Formula & Symmetry & Method & Bulk modulus K [GPa] \\
\hline
LaZr8 & I4/mmm & GGA-PBEsol & 82 \\
In₆GaAs₃Sb₄ & #8 & PET-MAD-S 1.6+D3(BJ) (machine-learned potential) & 49 \\